Simulation summary

| crystal | symmetry | theory | result |
|---|---|---|---|
| orthorhombic Ag2 K1 Mn1 O3 | Pnma, #62 | PBE+U | volume 16 Å³/atom |
| orthorhombic Ni1 Si3 Zr1 | Cmmm, #65 | DFT (PBEsol) | energy of formation -0.7 eV/atom |
| trigonal Hf1 Pt1 S6 Sn1 | P-31c, #163 | rev-vdW-DF2 | calculated smallest direct gap 1.367 eV |
| monoclinic Ga2 Mg1 Se3 Te1 | C2, #5 | HSE06 hybrid DFT | density 4.575 g/cm³; mean distance to the nearest neighbour 2.478 Å; lattice constant a 8.236 Å; lattice constant b 11.08 Å; lattice constant c 8.408 Å; β of the conventional cell 90.92 ° |
| tetragonal As2 Cu6 La1 | P4/mmm, #123 | PET-OMAD-S (machine-learned potential) | elastic constant C44 37.71 GPa; Poisson's ratio (Hill average) 0.355; longitudinal speed of sound in a polycrystal 4.225 km/s; transverse speed of sound in a polycrystal 2.001 km/s; elastic Debye temperature 270.8 K |
| monoclinic Ag1 Cu1 Ga2 W4 | Pm, #6 | vdW-DF2 | density of states within about 0.2 eV of the Fermi level 0.473 states/eV per atom |
| Co4Au5 | I4/mmm | SevenNet-0 (machine-learned potential) | energy of formation 0.3 eV/atom |
| ScSiO | R-3m | DFT-LDA | volume 14 Å³/atom |